Formula	Space group	Case	Theory	Remark	Result
BaZnTe2O7	Ama2, #40	substitutional C impurity at the O site, 4b (0.25, 0.48, 0.97)	r2SCAN with HSE06 band edges	further charges may be stable	FWHM at 300 K of the luminescence from hole capture by a centre of charge 0 0.50 eV
CsAsSe2	Pbca, #61	Se on the As site	hybrid DFT (HSE06)	-	(+/0) CTL above the VBM 0.60 eV; (+/0) CTL below the CBM 1.40 eV; (0/−) CTL above the VBM 0.76 eV; (0/−) CTL below the CBM 1.24 eV
rock salt strontium telluride	Fm-3m, #225	substitutional I impurity at the Te site	r2SCAN+rVV10 with HSE06 band edges	-	(+/0) CTL above the VBM 2.40 eV; (+/0) CTL below the CBM 0.05 eV
chalcopyrite cadmium tin arsenide	I-42d, #122	As monovacancy, defect formation energy minimized over growth conditions	r2SCAN+rVV10 with HSE06 band edges	further charges may be stable	formation energy at the VBM for charge state 0 1.60 eV
CaMn2P2	P-3m1	(10-11) surface, ending in Mn over P, from the bulk band edges	hybrid DFT (HSE06)	-	electron affinity χ 2.5 eV
AGGS (AgGaGeS4)	I-4, #82	S monovacancy	r2SCAN with HSE06 band edges	-	PL FWHM (300 K, electron capture, initial charge +2) 0.44 eV
Cu2MgSiS4	Pmn2_1, #31	neutral Cu monovacancy, Cu-rich	DFT (r2SCAN)	-	formation enthalpy 0.6 eV
Cd7ZnTe8	F-43m, #216	Te self-interstitial	hybrid DFT (HSE06)	-	(+/0) CTL above the VBM 0.30 eV; (+/0) CTL below the CBM 1.30 eV